At the r2SCAN level, Bi on the Sn site in SrSnGe [P3m1, No. 156] (1 out of 9) (remark: doubtful) shows a ΔE_sub of 0.64 eV.
At the r2SCAN level, Y on the Ti site in cubic dititanium carbide (dopant: Y, 3.12%) shows a DOS near EF (about ±0.4 eV) of 0.517 states/eV per atom.